DFT results

crystal & space group & case & method & remark & result \\
\hline
Si & - & F–O complex ($\mathrm{F_{i}}$–$\mathrm{O_{i}}$), charge 0, spin 1/2, about Cs symmetry, nucleus: F with 1 Si at 1.63 Å, part of the defect, 2.4 Å from the atom with the most spin & PBEsol on HSE06 geometries & this charge is never the stable one & integrated spin magnetization in the atom's Voronoi volume 0.024 electrons \\
bixbyite In2O3 & Ia-3 & Ca on In's site, charge +1, spin 1, on the In site with 6 O at a mean 2.18 Å, about Ci symmetry, nucleus: In with 5 O at 2.08 to 2.21 Å, 2.55 Å from the atom with the most spin, mean of 2 alike & HSE06 & a lower, rearranged state exists; the isotropic part lacks core polarization & A(¹¹⁵In) principal value (smallest in magnitude) -106 MHz; A(¹¹⁵In) principal value (second largest in magnitude) -107 MHz; A(¹¹⁵In) principal value (largest in magnitude) -110 MHz \\
Ni13In9 & C2/m & r2SCAN structure, axes b < c < a & LAK + Boltzmann transport with a constant mean free path & not checked against measurements & transverse Lorentz-force magnetoresistance Δρ/ρ (mean over three axes, B × MFP = 100 T nm) 3.7 %; transverse Lorentz-force magnetoresistance Δρ/ρ (mean over three axes, B × MFP = 1000 T nm) 74 %; longitudinal orbital magnetoresistance Δρ/ρ at Bℓ = 100 T nm, averaged over three axes 2.0 %; longitudinal orbital magnetoresistance Δρ/ρ at Bℓ = 1000 T nm, averaged over three axes 30 % \\
amorphous HfO2 with 6.7 OH per nm² & - & reaction Ru(tmm)(CO)3 → Ru(tmm)(CO)2* + CO (Ru(tmm)(CO)3 = tricarbonyl(trimethylenemethane)ruthenium) at a full inhibitor layer of trimethoxy(propyl)silane (bound by Si(nPr)(OMe)3 + H* → SiC5H13O2* + CH4O; 2.5 per nm²), 1.19 nm² cell & r2SCAN+rVV10 & not checked against measurements; from a constrained structure, not a true saddle; one patch of a glass that a learned potential made & transition-state energy relative to the separated reactants 4.55 eV; transition-state energy relative to the adsorbed state 5.09 eV; transition-state destabilization by the inhibitor (positive if raised), inhibited minus uninhibited surface at their respective best sites 3.85 eV \\
a-InGaZnO$_{4}$ & - & Zn atom (bonded to 5 O at 1.90 to 2.43 Å), defect-free, quenched sample 3 & r²SCAN & such values missed their lab check; a learned potential made the glass; the sign means little, as η is near 1 & ⁶⁷Zn quadrupole coupling C_Q (eQV_zz/h) 40.3 MHz; quadrupolar asymmetry parameter η$_{Q}$ 0.92 \\
single Ir atom on freestanding monolayer h-BN with a tetravacancy (one N and its three nearest neighbours missing) & - & - & RPBE on r2SCAN+rVV10 geometries & the same calculation in r2SCAN+rVV10 missed its lab check & E$_{bind}$ at the most favourable binding site, free-atom reference, positive when bound 6.65 eV; ΔE$_{min}$ (ref. adatom on pristine sheet) -6.42 eV \\
single Nb atom adsorbed on Ru(0001) & - & - & GGA-PBEsol & the same calculation in r2SCAN+rVV10 missed its lab check on metal adatoms & energy of adsorption from the free atom (negative for stable adsorption) -7.657 eV \\
Rh(CH$_{2}$CHCH$_{2}$)$_{3}$/purge/SiH$_{3}$N(CH$_{3}$)$_{2}$/purge sequence for thermal RhSi ALD on MnP-structured RhSi(011) with Si termination (cell axes b < a < c) & - & doses: 10 Pa for 2 s then 100 Pa for 10 s, with 5 s purges & a mean-field microkinetic model on RPBE//rev-vdW-DF2 (worse than guessing on published processes) & this model missed its lab check; growth from the precursor alone may be false; the precursor already loosens a ligand as it lands; the model has no sink for the precursor's carbon, so any that stays limits growth; no growth of RhSi, with solid SiC favoured; that may be false, as this functional puts deposition too far uphill & net per-cycle Rh growth at 100 °C 0.036 atoms/nm²; net per-cycle Si growth at 100 °C 0.048 atoms/nm² \\
clean (111) surface of copper & - & reaction Ru(EtCp)2 → C14H17Ru* + H* (by C-H scission; Ru(EtCp)2 = bis(ethylcyclopentadienyl)ruthenium) at a full inhibitor layer of trichloro(propyl)silane (bound by Si(nPr)Cl3 → SiC3H7Cl2* + Cl*; 2.0 per nm²), 1.48 nm² cell & optB88-vdW//r2SCAN+rVV10 & not checked against measurements; the inhibitors move aside, over an unknown barrier & ΔE, separated reactants → adsorbed products 0.26 eV \\
hydroxylated α-Al$_{2}$O$_{3}$(0001) surface with 15.3 bridging OH groups per nm² & - & surface Al atom (bonded to 5 O; 1.4 Å below the adsorbate-free surface's top heavy atom) beside intact adsorbed PF5, coverage 0.73 per nm² & HSE06 ΔSCF on r2SCAN+rVV10 geometries & its lab check passed, but had no case like this; its calibration, in a metal, may not carry over; at best metastable, as a reacted form is lower; a bond of the surface opens & Al 2p3/2 binding energy (referenced to the vacuum level of the adsorbate-free surface, calibrated to one measured line) 77.99 eV \\
amorphous SiO$_{2}$ with 4.1 OH groups/nm² & - & C atom (in a molecule with no bond to the surface; bonded to 2 O and C) of intact adsorbed tBuCOOH, coverage 0.69 per nm² & r2SCAN ΔSCF on r2SCAN+rVV10 geometries & its lab check passed, but had no case like this; one small patch, and a learned potential made the glass; the surface is metastable, as it has a lower form; less sure, as electrons probably drifted into a level that the hole pulls down & C 1s binding energy (referenced to the vacuum level of the adsorbate-free surface, calibrated to one measured line) 294.71 eV \\
exchange reaction MoCl$_{4}$(g) + AlH$_{3}$(g) → MoHCl$_{3}$(g) + AlH$_{2}$Cl(g) & - & - & ωB97X-D3(BJ) & - & new Mo–H bond length in the first product 1.65 Å; Mo–H Mayer bond order in the first product (new bond) 0.98; Hirshfeld atomic charge of molybdenum in product 1 0.57 e; d(Al–Cl) of the new bond in the second product 2.10 Å; Al–Cl Mayer bond order in the second product (new bond) 1.18; Hirshfeld charge on Al in the second product 0.52 e \\
anatase TiO2 & - & (001) film strained 50% of the way to the lattice of LaNiO3, space group I41/amd, the ideal anatase cell's axes a ≤ b & PBEsol on r2SCAN+rVV10 geometries & not checked against measurements & a-axis Born effective charge averaged over the Ti atoms 6.55 e; mean Born effective charge Z*$_{bb}$ of Ti 6.55 e; mean cc component of the Born effective charge tensor of Ti 5.76 e; a-axis Born effective charge averaged over the O atoms -3.27 e; mean Born effective charge Z*$_{bb}$ of O -3.27 e; mean cc component of the Born effective charge tensor of O -2.88 e \\
a-Ta$_{2}$O$_{5}$ between two TiN(001) contacts (5.2 extra O/nm²) & - & Ta atom (bonded to 5 O at 1.83 to 2.18 Å; 3.3 Å into the amorphous Ta2O5 from the electrode's outer plane) in a stack & r2SCAN ΔSCF & atoms' shifts narrowly missed their lab check; one small model of the interface; a final state screened by an electron from the metal, up to 1 eV under the poorly screened one; the oxide's binding energies are probably too high & E$_{B}$^F(Ta 4f, solid) − E$_{B}$^V(Ta 4f, TaF$_{5}$ gas) -10.16 eV \\
process Al(acac)Cl_ad → AlCl_ad + acac_ad on Al$_{3}$Sc(111) (mixed Al/Sc termination) & - & acac: acetylacetonate & harmonic transition-state theory on r2SCAN+rVV10//rev-vdW-DF2 & the same calculation in rev-vdW-DF2 missed its lab check on barriers; DFT didn't follow the whole path & log10 of the forward rate coefficient in s⁻¹ at 200 °C 5.0; log10 of the forward rate coefficient in s⁻¹ at 300 °C 6.3; log10 of the forward rate coefficient in s⁻¹ at 400 °C 7.2; log10 of the reverse rate constant in s⁻¹ at 300 °C, per site at unit coverages 6.2 \\
cubic RuAl & Pm-3m, #221 & step along [011] on the Al-terminated (100) surface, unreconstructed, one layer high, from the vicinal (3 -1 1) surface with terraces 6.3 Å wide, lowest-energy edge termination in PBEsol at midway chemical potentials, whose least coordinated atom is Al with 6 neighbours, stoichiometric & RPBE on rescaled PBEsol geometries & the same calculation in r2SCAN+rVV10 missed its lab check & ledge formation energy per edge repeat unit 1196 meV; step formation energy β per unit length 280.0 meV/Å \\
SbF$_{2}$ + O channel of gas-phase SbOF$_{2}$ dissociation & - & - & ωB97M-V//ωB97X-D3(BJ) & not checked against measurements & bond strength (BDE, 0 K) 3.16 eV \\
e + ScFCl$_{2}$ → Cl + ScFCl+ + 2e (dissociative ionization, gas phase) & - & - & ωB97M-V//ωB97X-D3(BJ) & not checked against measurements & reaction threshold energy from thermochemistry at 0 K 12.26 eV \\
dicobalt hexacarbonyl tert-butylacetylene adsorbed on bare Mo(110) & - & coverage 0.65 per nm², intact & r2SCAN+rVV10 & partly dissociated, with a bond stretched by over 18% & shortest adsorbate–surface Co–Mo distance 2.48 Å; shortest adsorbate–surface C–Mo distance 2.08 Å; shortest adsorbate–surface O–Mo distance 2.10 Å; largest change in d(Co–Co) from the free to the adsorbed molecule 1.482 Å; largest-magnitude change in Co-C bond length on adsorption (signed) 1.428 Å; largest-magnitude change in C-O bond length on adsorption (signed) 0.193 Å \\
CH$_{3}$O on the Ru/Si-terminated CsCl-type RuSi(110) surface & - & - & r2SCAN+rVV10//rev-vdW-DF2 & the same calculation in rev-vdW-DF2 missed its lab check & formation energy relative to CH$_{4}$(g), H$_{2}$O(g) and H$_{2}$(g) 0.73 eV \\
Ir(111)-(2×2) with 0.25 ML of O in fcc sites & - & N atom (bonded to 2 C and Hf, and to Ir of the surface; one of 2 alike) of intact adsorbed Hf(NMe2)4, coverage 0.98 per nm² & RPBE ΔSCF on r2SCAN+rVV10 geometries & its lab check passed, but had no case like this & N 1s binding energy (referenced to the Fermi level, calibrated to one measured line) 397.87 eV \\
CH3C(CH)CH adsorbed on Al/Ni-terminated NiAl(110) & - & - & RPBE//rev-vdW-DF2 & the same calculation in rev-vdW-DF2 missed its lab check & reaction energy of formation from gaseous CH$_{4}$ and gaseous H$_{2}$ 5.57 eV \\
gaseous RhCp(CO)(N2)⁺ & - & doublet, cation of: carbonyl(cyclopentadienyl)(dinitrogen)rhodium & ωB97X-D3(BJ) & - & smallest rhodium–carbon internuclear separation (central atom to ligand) 1.963 Å; longest Rh–C distance from the central atom to a ligand 2.241 Å; Rh–N distance (center to ligand) 2.090 Å; ∠C–Rh–Cp 129 deg; θ(C–Rh–N) 97 deg; θ(Cp-Rh-N) 132 deg \\
dissociative electron attachment to gas-phase SiF$_{3}$I yielding I⁻ and SiF$_{3}$ & - & - & PBE0-D3(BJ)//ωB97X-D3(BJ) & not checked against measurements & reaction threshold energy from thermochemistry at 0 K 0.37 eV \\
gas-phase reaction Ir(iPr-amd)3 + H2O → Ir(OH)(iPr-amd)2 + HiPr-amd & - & iPr-amd: N,N'-diisopropylacetamidinato & PBE0-D3(BJ) & - & modulus of the imaginary harmonic frequency of the transition structure 134 1/cm; d(O-H) of the breaking bond in the transition state 0.992 Å; d(Ir-N) of the breaking bond in the transition state 2.859 Å; d$_{TS}$(N-H), forming bond 1.744 Å; d$_{TS}$(Ir-O), forming bond 3.029 Å \\
a-In–Ga–Zn–O with cation ratio In:Ga:Zn = 1:1:4 & - & Zn atom (bonded to 5 O; 3.36 Å from the defect) at interstitial H (charge -1; as H on metal; nearest metals Ga at 1.5 Å, Ga at 2.3 Å, Zn at 2.5 Å, Zn at 3.0 Å and Ga at 3.1 Å) & r²SCAN & such values missed their lab check; a learned potential made the glass; usually not the lowest form at this charge & ⁶⁷Zn quadrupole coupling C_Q (eQV_zz/h) -18.8 MHz; quadrupolar asymmetry parameter η$_{Q}$ 0.30 \\
F in place of one Co atom 3.8 Å below the Si-terminated CoSi2(111) surface & - & F relaxes off the site & rev-vdW-DF2 & this method missed its lab check on pure metals; the thin clean slab is slightly more stable with its upper planes slid & ΔE$_{sub}$ for μ(F) = E(HF gas) − ½ E(H$_{2}$ gas) and μ(Co) = E(FM solid Co) 2.60 eV \\
a-Si$_{3}$N$_{4}$ with 4.3 NH$_{2}$/nm² and 4.3 NH/nm² & - & reaction Mo(C6H6)2 → Mo(C6H6)* + C6H6 at a full inhibitor layer of acetylacetone (enol) (bound by Hacac + NH2* → C5H7O2* + NH3; 3.4 per nm²), less one molecule per cell,, 1.16 nm² cell & r2SCAN+rVV10 & not checked against measurements; a structure isn't fully relaxed; its edge-sharing tetrahedra may be unusually reactive; one patch of a glass that a learned potential made; the slab has a lower form & ΔE, separated reactants → adsorbed products 1.32 eV \\
Ga-As hydrolysis step in acidic wet etching of GaAs (modeled by the Ga(OH)$_{2}$(H$_{2}$O)-AsH$_{2}$ cluster) with aqueous H$_{3}$O⁺ & - & 4 further explicit waters, etchant at 1 mol/L, hydrolysis & r2SCAN-D4/SMD//B3LYP-D4 & this method missed its lab check; the metal has fewer neighbors than in many solids, so may react far more easily than its film; the metal may hold too few waters; ωB97M-V's barriers on metals are below measured ones & ΔG‡(25 °C, largest rise from reactants or any earlier minimum) 62.3 kJ mol⁻¹; log10(k$_{Eyring}$/s⁻¹) per bond at 25 °C with 1 mol/L etchant 1.9 \\
N on O's site in amorphous In-Ga-Zn oxide (In:Ga:Zn = 2:3:1) & - & at an O site originally bonded to Ga at 1.95 Å, Ga at 2.12 Å, In at 2.13 Å, In at 2.30 Å & r²SCAN & a learned potential made the glass; not checked against measurements, and a related check on crystals missed; one site in one model & (-/+) thermodynamic transition level above the valence band edge 0.65 eV \\
one Cu adatom at the triangular-microfaceted B step of the Au(111) surface & - & - & transition-state theory on PBEsol with r2SCAN+rVV10's prefactor & the same calculation in r2SCAN+rVV10 missed its lab check on barriers & terrace site-to-site jump frequency per path at 25 °C 1.8e+10 s⁻¹; terrace site-to-site jump frequency per path at 100 °C 4.8e+10 s⁻¹ \\
aqueous Si(OSiH$_{3}$)$_{2}$(NH$_{2}$)-OSiH$_{3}$ + HF + H$_{3}$O⁺ reaction (Si–O cleavage, silicon oxynitride cluster model) & - & 3 further explicit waters, etchant at 1 mol/L, its parts already together, an alternative to the lowest path found, associative path & PBE0-D3(BJ)/SMD//B3LYP-D4 & this method missed its lab check & ΔG‡(25 °C, largest rise from reactants or any earlier minimum) 47.4 kJ mol⁻¹ \\